DFT results

When InAsS4 [I-4] is calculated with r2SCAN+rVV10, the incompressibility is 23 GPa.
When orthorhombic Sr3Ag2Ga9 [Immm] is calculated with r2SCAN, the incompressibility is 57 GPa.
We ran r2SCAN+rVV10 on orthorhombic Ba4As4Se11 [Pnnm] and found that its incompressibility is 31 GPa.
When monoclinic Hf5O2 [C2/c] is calculated with r2SCAN, the incompressibility is 168 GPa.